Calculated properties

When the reaction 5/2 RuSi(s) + Ru(CO)5(g) → 5/2 SiO2(s) + 7/2 Ru(s) + 5 C(s) is calculated with optB88-vdW//rev-vdW-DF2 (remark: this method missed its lab check, putting depositions too far uphill), the electronic contribution to the reaction energy is -12.93 eV, the Gibbs free energy of reaction at 200 °C and 1 bar partial pressure of each gas is -10.88 eV, the Gibbs free energy of reaction at 300 °C and 1 bar partial pressure of each gas is -10.49 eV and the Gibbs free energy of reaction at 400 °C and 1 bar partial pressure of each gas is -10.10 eV.
We ran r2SCAN+rVV10 on the band of the antisymmetric C-H stretch of CH3 bonded to N (the higher in wavenumber of 2 such; 6 modes per cell) at the reacting site after the step O-H* + SiMe2(NMe2)2 → O-SiMe(NMe2)2* + CH4 on α-cristobalite SiO2(101) surface with 4.9 single silanol groups per nm² (1.6 nm² cell) (remark: such values missed their lab check in r2SCAN+rVV10; the product may have lower forms) and found that its lower end of the band's harmonic frequency range is 3037 1/cm, its harmonic wavenumber of the highest mode in the band is 3120 1/cm, its band position in the harmonic approximation with the electric vector perpendicular to the surface is 3059 1/cm and its harmonic frequency for in-plane polarization is 3065 1/cm.